HfO2(-111) (monoclinic, clean surface), band of the skeletal bend at Mo bonded to Cl and four O (mixed with the skeletal bend at Hf bonded to seven O; one mode per cell) at the reacting site after the step MoO2Cl2 → MoO2Cl* + Cl*, 1.3 nm² surface cell
functional: rev-vdW-DF2
remark: not checked against measurements; the product may have lower forms
infrared intensity (per cell, field normal to the surface): 27 km/mol

cyclo[CCCHCHCHCH]/RuAl(100) adsorption system (Al-terminated surface)
functional: optB88-vdW//rev-vdW-DF2
remark: the same calculation in rev-vdW-DF2 missed its lab check
formation energy (against CH4(g) and H2(g)): 6.38 eV

bulk ZnO (P63mc) in which aluminum occupies 2.78% of the zinc positions (impurity density 1.2×10²¹ cm⁻³), periodic charge-neutral doping, pristine r2SCAN lattice constants, SOC not included
functional: TASK on r2SCAN geometries
remark: the same calculation in HSE06 missed its lab check
optical effective mass along c (undoped host with as many electrons in rigid bands): 0.447 m_e
optical effective mass perpendicular to c (undoped host with as many electrons in rigid bands): 0.467 m_e

near-interfacial V_O defect with one S atom added, a-SiO2 on a-InGaZnO4, model #2, 1.2 Å into the a-InGaZnO4 from interface 1
functional: TASK
remark: one site in one model; the glass itself may hold the carrier; includes a wider rearrangement of the stack; its depth differs with its charge; the same calculation in HSE06 missed its lab check
transition level above valence band of amorphous InGaZnO4 (+2/0): 0.29 eV

gas-phase reaction Mg(dmap)2 → Mg(dmap) + dmap, dmap: 1-dimethylamino-2-propoxo
functional: CCSD(T)//PBE0-D3(BJ)
remark: not checked against measurements
bond dissociation enthalpy at 298 K: 508.9 kJ/mol

free-standing 2H-MoTe2 monolayer with an H interstitial inside the layer
functional: rev-vdW-DF2
remark: such values missed their lab check
transition level above valence band (+1/0): 0.78 eV
transition level below conduction band (+1/0): 0.33 eV
transition level relative to the vacuum level (+1/0): -4.30 eV
transition level above valence band (0/-1): 1.37 eV
transition level below conduction band (0/-1): -0.26 eV
transition level relative to the vacuum level (0/-1): -3.71 eV

Zn in place of one Al atom 2.1 Å below the Al/Co-terminated CoAl(110) surface
functional: rev-vdW-DF2
remark: this method missed its lab check on pure metals; run without spin, though it may be magnetic
substitution energy (Zn taken from solid Zn, Al returned to solid Al): 1.28 eV
segregation energy (from the like site 4.1 Å deep, negative if this site is favored): 0.07 eV

gas-phase dissociation Ti(MeCp)I3 → Ti(MeCp)I2 + I
functional: PBE0-D3(BJ)//ωB97X-D3(BJ)
remark: not checked against measurements
bond dissociation energy at 0 K: 2.27 eV

Cu2O(100) with 5.6 bridging OH per nm² (a model of copper's native oxide), carrying the product of Mo(CO)6 → Mo(CO)5* + CO, reaction Mo(CO)5* + H2 → Mo(CO)4(H2)* + CO, A = 1.43 nm², P = 10 Pa
functional: transition-state theory on optB88-vdW//r2SCAN+rVV10
remark: not checked against measurements; a lower path may exist; the ligand could probably leave far faster unaided
log10 of the net rate per site in s⁻¹, ignoring competing reactions (150 °C): -8.4
log10 of the net rate per site in s⁻¹, ignoring competing reactions (250 °C): -5.8
log10 of the net rate per site in s⁻¹, ignoring competing reactions (350 °C): -4.1
log10 of the net rate per site in s⁻¹, ignoring competing reactions (450 °C): -2.9

Ti2GaC MAX phase (space group P63/mmc), r2SCAN structure
functional: r2SCAN
mean Fermi velocity: 5.15 ×10⁵ m/s

Si(nPr)Cl3 adsorbed on 4H-SiC(0001), with one OH on each top Si atom, coverage 1.02 per nm², intact
functional: HSE06-D3//r2SCAN+rVV10
remark: not checked against measurements; an idealized termination
adsorption energy (negative if bound): -0.59 eV

Nb2N (space group P-31m), H migration by the interstitial mechanism
functional: r2SCAN
remark: not checked against measurements; reaching this path from the most stable site may cost more
migration barrier for diffusion in three dimensions (without zero-point energy): 0.95 eV
migration barrier for diffusion in three dimensions (with zero-point energy): 1.02 eV